Computed values

[PET-OMAD-S (machine-learned potential)] CuAgI2 in P-4m2: Voigt–Reuss–Hill shear modulus = 9.19 GPa, VRH Young's modulus = 25.58 GPa, maximum zone-centre vibrational frequency of the computational cell = 146.3 cm^-1, Voigt-Reuss-Hill Poisson ratio ν_VRH = 0.392, polycrystalline longitudinal sound velocity = 2.960 km s⁻¹, polycrystalline shear wave velocity = 1.247 km s⁻¹